DFT (PBEsol) gives Rb2CdF4 (I4/mmm) (+1.6% biaxial strain in the (001) plane, other dimensions held) a min. optical phonon freq. at Γ (imag. as negative) of 35.02 cm⁻¹, a mean high-frequency relative permittivity of 2.268, a long-wavelength index of refraction (isotropic average) of 1.506 and a birefringence n∥ − n⊥ relative to the optic axis of -0.005.
HISS gives MgAlGaSnAs₄ (No. 82) (at 1 GPa) a V/N of 24.4 Å3/atom.
PET-MAD-S 1.6 (machine-learned potential) predicts that Ti₂VGe₆ (No. 21) has a heat of formation of -0.30 eV per atom.
r2SCAN meta-GGA gives Ta5Au (P2/m) a V/N of 17.8 Å3/atom.
r2SCAN meta-GGA predicts that In2Al4P3Sb3 (P3m1) has a min. optical phonon freq. at Γ (imag. as negative) of 28.69 cm⁻¹.
r2SCAN+D3(BJ) predicts that C₆Br₄O₆Ru₂ (No. 12) (at 1 GPa) has a maximum distance from Ru to its first-shell neighbors of 1.901 Å and a volume change of -6.406 %.
r2SCAN meta-GGA predicts that Ti₃Pd (No. 223) (remark: doubtful: the average over energy may be far from the value at the Fermi level itself, and can even change the other way) has an electronic density of states near the Fermi level (within about 0.2 eV) of 1.272 states/eV per atom.
HSE06 hybrid DFT predicts that Ru₃Zn (No. 47) has a K0 of 273 GPa.
EAM (force field) predicts that Ti₄CuAl₃ (No. 156) has a min. optical phonon freq. at Γ (imag. as negative) of 33.87 cm⁻¹.
r2SCAN meta-GGA gives CuAgSn₈ (No. 21) (remark: without LO-TO splitting) a highest-frequency Γ mode without LO–TO splitting of 144 cm⁻¹.
DD-PBE0 predicts that Ba₂Sc₂O₅ (No. 123) has a calculated lowest direct bandgap of 3.619 eV.
r2SCAN meta-GGA gives Ti2IrN (R-3m) a density of 10.17 g cm⁻³, an average nearest-neighbor distance of 2.232 Å, a unit cell dimension a of 2.922 Å, a c lattice constant of 20.01 Å and a mean bond length between the Ir site and its 12 nearest neighbours of 2.822 Å.
DFT-LDA predicts that Ca₂VI₆ (No. 162) has a V/N of 35.1 Å3/atom.
PET-OMat-S (machine-learned potential) predicts that TaAs (tantalum arsenide) (No. 109) has a V/N of 17.6 Å3/atom.
rev-vdW-DF2+SOC gives ScPdCoIn (No. 216) a total magnetic moment per atom of 0.22 μB per atom.
HSEsol predicts that SnCl₃ (No. 12) (at 6 GPa) (remark: doubtful: the cells may differ in a second way, such as a distortion that only some of them made, so their differences needn't come from the stated change) has a calculated lowest direct bandgap of 2.685 eV.